Calculated properties

| crystal | space group | case | method | remark | result |
|---|---|---|---|---|---|
| ordered Mg$_{0.5}$Zn$_{0.5}$SiO$_{3}$ | C2/c | - | DFT (r2SCAN) | - | mean on site force constant (Mg) 162 N/m; mean on site force constant (Zn) 197 N/m; mean on site force constant (Si) 744 N/m; mean on site force constant (O) 338 N/m |
| In$_{2}$PdEu | Cmcm | - | DFT (PBEsol) | - | resistivity at 300 K (a) 21 μΩ cm; resistivity at 300 K (b) 22 μΩ cm; resistivity at 300 K (c) 18 μΩ cm |
| CrLaBaO$_{4}$ | I4mm | - | r2SCAN+U and HSE06 | - | strongest infrared line 383 cm-1; strongest infrared line's intensity 1482 km/mol; total infrared intensity 6371 km/mol; highest polar longitudinal frequency 679 cm-1 |
| IrNd$_{2}$K$_{2}$O$_{7}$ | R$\bar{3}$c | - | DFT (r2SCAN) | without LO-TO splitting | highest zone-center phonon 705 cm-1 |
| Ni$_{2}$SiP$_{4}$O$_{14}$ | C2/c | - | r2SCAN+U | - | rms displacement at 298 K (P, a) 0.068 Å; rms displacement at 298 K (P, b) 0.073 Å; rms displacement at 298 K (P, c) 0.069 Å; rms displacement at 298 K (O, a) 0.091 Å; rms displacement at 298 K (O, b) 0.098 Å; rms displacement at 298 K (O, c) 0.097 Å |
| La2Be2GeO7 | P-421m | electrons | r2SCAN + SOC | - | Seebeck coefficient at 600 K (doping 1e+18 per cm³) -517 μV/K; Seebeck coefficient at 600 K (doping 1e+19 per cm³) -322 μV/K; Seebeck coefficient at 600 K (doping 1e+20 per cm³) -145 μV/K; Seebeck coefficient at 600 K (doping 1e+21 per cm³) -38 μV/K |
| CrCo$_{3}$Se$_{4}$ | P$\bar{4}$3m | - | r2SCAN+U and HSE06 | signs depend on the cell's orientation | piezoelectric stress coefficient (e11) 0.61 C/m²; piezoelectric stress coefficient (e12) 0.39 C/m²; piezoelectric stress coefficient (e13) 0.20 C/m²; piezoelectric stress coefficient (e15) 0.58 C/m²; piezoelectric stress coefficient (e24) -0.02 C/m²; piezoelectric stress coefficient (e26) -0.15 C/m² |
| In$_{2}$O$_{5}$P | P$\bar{1}$ | CB electrons | r2SCAN + SOC | - | Seebeck coefficient at 600 K (doping 1e+18 per cm³) -580 μV/K; Seebeck coefficient at 600 K (doping 1e+19 per cm³) -383 μV/K; Seebeck coefficient at 600 K (doping 1e+20 per cm³) -196 μV/K; Seebeck coefficient at 600 K (doping 1e+21 per cm³) -57 μV/K |